Formula; Symmetry; Theory; Shear modulus [GPa]; Young's modulus [GPa]
PrAsTe; Pnma; r²SCAN; 40; 100